At the r2SCAN level, hexagonal Pr$_2$CBr [P6$_3$/mmc] (remark: metallic, and in good metals electrons carry most of the heat) shows a Pugh's ratio B/G of 1.72, a longitudinal sound velocity of 4.36 km s⁻¹, a speed of sound (transverse waves) of 2.50 km s⁻¹, a mean acoustic wave velocity of 2.78 km s⁻¹, a Debye temp. of 286 K and a minimum lattice thermal conductivity of 0.62 W/(m·K). At the r2SCAN+rVV10 level, monoclinic C$_{12}$H$_{16}$K$_2$N$_{12}$O$_{16}$Zn [C2/m] shows a Pugh's ratio B/G of 2.86, a longitudinal sound velocity of 4.74 km s⁻¹, a speed of sound (transverse waves) of 2.32 km s⁻¹, a mean acoustic wave velocity of 2.60 km s⁻¹, a Debye temp. of 367 K and a minimum lattice thermal conductivity of 1.2 W/(m·K). According to r2SCAN, orthorhombic AgPtScO$_4$ [Imma] has a Pugh's ratio B/G of 4.20, a longitudinal sound velocity of 5.01 km s⁻¹, a speed of sound (transverse waves) of 2.13 km s⁻¹, a mean acoustic wave velocity of 2.41 km s⁻¹, a Debye temp. of 305 K and a minimum lattice thermal conductivity of 0.93 W/(m·K). According to r2SCAN, rhombohedral Sc$_2$GeN [R$\bar{3}$m] (remark: metallic, and in good metals electrons carry most of the heat) has a Pugh's ratio B/G of 1.59, a longitudinal sound velocity of 7.07 km s⁻¹, a speed of sound (transverse waves) of 4.13 km s⁻¹, a mean acoustic wave velocity of 4.58 km s⁻¹, a Debye temp. of 549 K and a minimum lattice thermal conductivity of 1.4 W/(m·K).